compound & space group & system & method & remark & result & measured \\
\hline
Ca$_2$Pd$_6$Ga & C2/m & (001) face, 11.7 Å film & HSE06 hybrid DFT & doubtful: it includes the strain energy of another functional's geometry & surface energy 0.9 J/m² & - \\
Pd4CuAl3 & P4/mmm & - & HSE06 hybrid DFT & - & density of states within about 0.4 eV of the Fermi level 0.247 states/eV per atom & - \\
L21 MnCo$_2$Al & - & (110) face, 4.0 Å film & r2SCAN meta-GGA & - & density of states within about 0.2 eV of the Fermi level 0.498 states/eV per atom; spin polarisation near the Fermi level -4.09 %; largest spin moment on one atom 3.542 μB & - \\
La$_2$Sb & Pnma & (001) face, 5.2 Å film & DFT (PBEsol) & - & surface energy 0.9 J/m² & - \\
wolframite-type ZnMoO$_4$ & - & Pb dopant on a Zn site, 1 in 8 & r2SCAN meta-GGA & - & lattice constant a 4.767 Å; lattice constant b 5.819 Å; lattice constant c 4.913 Å; mean distance from the doped site to its 6 nearest neighbours 2.385 Å; change in volume per atom 4.206 % & - \\
Ca$_6$SeS$_5$ & C2/m & - & PET-OMat-S (machine-learned potential) & - & volume 24 Å³ per atom & - \\
Al$_2$SnTe & I$\bar{4}$2d & Sb dopant on a Sn site, 1 in 8 & HSE06 hybrid DFT & - & calculated widest gap near the Fermi level 1.494 eV; calculated gap between filled and empty levels 0.000 eV & - \\
Ti4CoNi3Si4 & Pm & - & PET-OMat-S (machine-learned potential) & - & bulk modulus 168 GPa & - \\
In$_2$Te$_5$ & C2/m & - & DFT-LDA & - & mean electron mass 0.31 electron masses & - \\
KLi$_2$SbSe$_4$ & I$\bar{4}$2m & (100) face, 7.0 Å film & DFT-LDA & - & electron affinity 4.1 eV & - \\
Ba3Pd3Cu & - & (001) film, about 15 Å thick (on the ordered crystal's own axes), with Zn for the outermost Pd & DFT (PBEsol) & - & density of states within about 0.2 eV of the Fermi level 0.648 states/eV per atom & - \\
Hg3ZnS4 & Cm & - & Stillinger-Weber (force field) & - & volume 24 Å³ per atom & - \\
Si$_7$Ge$_4$Sn$_3$ & Cm & neutral Sn on the Si site (site 5 of 7), 42-atom cell, from the pure elements & r2SCAN meta-GGA & - & defect formation energy 0.3 eV & - \\
Ga4P3Sb & P1 & Sn substituting for Sb, 1 in 4 & r2SCAN meta-GGA & - & lattice constant a 3.910 Å; lattice constant b 6.904 Å; lattice constant c 6.944 Å; mean distance from the doped site to its 4 nearest neighbours 2.567 Å; change in volume per atom -0.166 % & - \\
FePd$_5$ & Cmmm & (010) face, 5.7 Å film & DFT (PBEsol) & - & work function 5.0 eV & - \\
Mg$_2$Hf$_2$Pt$_3$ & R$\bar{3}$m & Ta dopant on a Hf site, 1 in 8 & HSE06 hybrid DFT & - & substitution energy 1.6 eV & - \\
ilmenite-type ZnGeO3 & R-3 & Se substituting for Ge, 1 in 8 & RS-DDH & - & calculated widest gap near the Fermi level 3.858 eV; calculated gap between filled and empty levels 3.858 eV & - \\
CaCd$_2$TeO$_6$ & R3 & - & SevenNet-0 (machine-learned potential) & - & bulk modulus 110 GPa & - \\
HfO2 & Pca21 & Mg substituting for Hf, 1 in 8 & PBEsol+SOC & - & net spin moment of the cell 1.998 μB; largest spin moment on one atom 0.471 μB; largest orbital moment on one atom, in size 0.007 μB & - \\
GdPdIn & P$\bar{6}$2m & (10$\bar{1}$0) face, 6.6 Å film & PBEsol+SOC & - & work function 3.1 eV & - \\
NbS$_2$ & P$\bar{6}$m2 & 2D form, 2 layers & r2SCAN+D3(BJ) & - & mean distance to the nearest neighbour 2.472 Å; height between the outermost atoms 9.092 Å; mean spacing of the layers 5.983 Å & - \\
Fe$_5$PtPd$_2$Ni$_2$ & P4mm & Co dopant on a Fe site (next to 4 Fe, 4 Ni and 4 Pd), 20% Co & AM05 & - & density of states within about 0.4 eV of the Fermi level 0.948 states/eV per atom; spin polarisation near the Fermi level -58.50 %; net spin moment of the cell 15.33 μB; largest spin moment on one atom 2.856 μB & - \\
CoGaGe & F$\bar{4}$3m & - & DFT-LDA & - & density of states within about 0.2 eV of the Fermi level 0.670 states/eV per atom; mean Fermi velocity 5.745 10⁵ m/s & - \\
Mg$_2$YAs$_2$ & - & slab cut parallel to the (11$\bar{2}$0) plane, about 11 Å thick (on the ordered crystal's own axes) & r2SCAN meta-GGA & - & work function 3.3 eV & - \\
Au$_6$CuSn$_{12}$ & R$\bar{3}$ & (0001) face, 7.6 Å film & DFT (PBEsol) & - & density of states within about 0.2 eV of the Fermi level 0.439 states/eV per atom & - \\
Na2LiRh3S6 & R-3 & - & SOGGA & - & volume 17 Å³ per atom & - \\
La6Co2N & C2/m & (110) surface, 14.9 Å film & r2SCAN meta-GGA & - & work function 2.5 eV & - \\
ordered Cd$_{0.8}$Hg$_{0.2}$S$_{0.6}$Se$_{0.4}$ & Cm & Cu dopant on a Cd site (next to 4 Se), 1 in 12 & r2SCAN0 & doubtful & net spin moment of the cell 0.000 μB; largest spin moment on one atom 0.000 μB & - \\
Hf$_2$MnRh & P4/mmm & neutral Rh on the Mn site, 32-atom cell, from the pure elements & r2SCAN+rVV10 & - & defect formation energy -1.2 eV & - \\
galena (PbS) & - & N dopant on a S site, 1 in 16 & HSE06 hybrid DFT & - & calculated widest gap near the Fermi level 0.874 eV; calculated gap between filled and empty levels 0.000 eV & undoped PbS (galena, Fm-3m): band gap = 0.4 eV \\
BaRh$_3$Ge$_2$ & P6/mmm & La dopant on a Ba site, 1 in 6 & optB86b-vdW & - & density of states within about 0.4 eV of the Fermi level 0.356 states/eV per atom & - \\
Ca$_5$MgTe$_6$ & C2/m & - & SG4 & - & hole mass (harmonic mean over directions) 0.304 m_e & - \\